Calculations on an adlayer of MeCp on Al-terminated D023-ZrAl3(110) (1.47 nm² cell) with optB88-vdW//rev-vdW-DF2 (remark: not checked against measurements) yield a mean formation energy per adsorbate (0.7 per nm², against CH4(g) and H2(g)) of 5.22 eV, a mean formation energy per adsorbate (1.4 per nm², against CH4(g) and H2(g)) of 5.21 eV, a mean formation energy per adsorbate (2.0 per nm², against CH4(g) and H2(g)) of 5.21 eV, a mean formation energy per adsorbate (2.7 per nm², against CH4(g) and H2(g)) of 5.32 eV, a mean formation energy per adsorbate (4.1 per nm², against CH4(g) and H2(g)) of 5.61 eV and a mean formation energy per adsorbate (4.8 per nm², against CH4(g) and H2(g)) of 6.05 eV.
With r2SCAN+rVV10//rev-vdW-DF2, we obtain for an acetylacetonate adlayer on the Al/Ru-terminated RuAl(110) slab (1.77 nm² cell, acac: acetylacetonate) (remark: not checked against measurements; the surface itself rearranges; a forced packing, past saturation; the slab's lower magnetic state isn't used) a mean formation energy per adsorbate (4.5 per nm², against CH4(g), H2O(g) and H2(g)) of 5.48 eV.
Calculations on atomic Ni adlayer on Al-terminated NiAl(100) (1.0 nm² cell) with r2SCAN+rVV10//rev-vdW-DF2 (remark: not checked against measurements; may include the slab's own magnetism) yield a mean formation energy per adsorbate (1.0 per nm², against Ni(s)) of -0.05 eV, a mean formation energy per adsorbate (10.0 per nm², against Ni(s)) of -0.17 eV, a mean formation energy per adsorbate (12.1 per nm², against Ni(s)) of -0.17 eV and a mean formation energy per adsorbate (23.1 per nm², against Ni(s)) of 0.04 eV.
With r2SCAN+rVV10//rev-vdW-DF2, we obtain for a CH3COCHCOCH3 adsorbate layer on the iridium (100) surface (1.86 nm² cell, acac: acetylacetonate) (remark: not checked against measurements; at best metastable in rev-vdW-DF2; lies above a mixture of thinner and denser layers in rev-vdW-DF2) a mean formation energy per adsorbate (3.8 per nm², against CH4(g), H2O(g) and H2(g)) of 4.95 eV.